DFT results

formula & symmetry & case & functional & remark & E$_{vac}$ − E$_{F}$ [eV] \\
\hline
AuLaAs & - & (11$\bar{2}$0) slab, ~9 Å thick, indexed on the ordered crystal's axes & rMGGAC & - & 4.03 \\
NiCo$_{2}$W & I$\bar{4}$m2 & (100)-oriented surface, 7.1-Å-thick slab & optPBE-vdW & - & 4.92 \\
YNiSiN & - & (100) film, about 7 Å thick (on the ordered crystal's own axes), with Cu for the outermost Ni & DFT-LDA & doubtful & 3.58 \\
Ni$_{3}$PdPtFe$_{5}$ & Amm2 & (010)-oriented surface, 3.6-Å-thick slab & HSE & - & 4.59 \\
PtBaSi$_{3}$ & I4mm & (100)-oriented surface, 11.0-Å-thick slab & HISS & - & 3.65 \\
Zr$_{8}$N$_{3}$O$_{2}$ & C2/m & (110)-oriented surface, 16.5-Å-thick slab & r²SCAN & - & 3.02 \\
MgRuRhSi & F-43m & (110) surface, 10.5 Å film & BEEF-vdW & - & 4.50 \\
Y2Hf2Ir3 & R-3m & (10-11) surface, 3.9 Å film & GGA-PBEsol & - & 2.83 \\